Simulation summary

Sr4UN4 (C2/m) by r2SCAN+rVV10 → formation energy -1.17 eV per atom
La6Rh2In (C2/m) by r2SCAN → per-atom electron population of the occupied In(5s) states 1.3, centroid of the occupied In 5s PDOS (E_F = 0) -5.22 eV, per-atom electron population of the occupied In(5p) states 2.2, centroid of the occupied In 5p PDOS (E_F = 0) -1.14 eV
Ta6CoAl2 (P-62m) by r2SCAN → mean net atomic charge of Ta from Bader analysis 0.35 e, mean net atomic charge of Co from Bader analysis -1.64 e, mean net atomic charge of Al from Bader analysis -0.24 e
LiAcO(TeO₃) (No. 11) by r2SCAN → electric field gradient (EFG) V_zz at lithium nuclei -0.153 ×10²¹ V/m², asymmetry parameter of the electric field gradient at Li 0.36, Li quadrupolar coupling magnitude 0.148 MHz, highest pure quadrupole resonance frequency of lithium 0.076 MHz, electric field gradient (EFG) V_zz at actinium nuclei -20.0 ×10²¹ V/m², asymmetry parameter of the electric field gradient at Ac 0.31
Ba₆AgN₂ (No. 12) by r2SCAN+rVV10 → net magnetization 0.03 μ_B/atom
Cs₂BaP₄O₁₂ (No. 82) by r2SCAN → mean Cs Bader volume 34.6 Å3, mean Ba Bader volume 24.1 Å3, mean P Bader volume 3.0 Å3, mean O Bader volume 17.4 Å3
Zr₂Rh₅As (No. 55) by r2SCAN → electronic density of states at the Fermi level N(E_F) 0.048 per eV per atom
MgF₂ (No. 74) by r2SCAN → ∂E_g/∂p 32.3 meV/GPa, calculated volume deformation potential of the band gap a_V -1.63 eV, calculated a_V (lowest direct gap) -1.94 eV, modulus of hydrostatic compression 50.6 GPa [measured: MgF2 (rutile, P42/mnm): bulk modulus 99.57 GPa (polycrystal, 298 K, isothermal, ultrasonic pulse)]
Ag₅Al₄ (No. 12) by r2SCAN → CIELAB lightness L* 87, CIE a* 0.00, CIE 1976 b* coordinate 1, CIELAB chroma C* 1
Cs₄K₂BiP (No. 187) by r2SCAN+rVV10 → atomic volume 46.1 Å^3/atom
Sr₃UPu₂P₆ (No. 12) by r2SCAN+rVV10 → atomic volume 25.8 Å^3/atom
BaPt3P3 (Pm-3n) by r2SCAN → Ba-5d N(E_F) per eV per Ba atom 0.36, Pt-5d N(E_F) per eV per Pt atom 0.50, P-3p N(E_F) per eV per P atom 0.57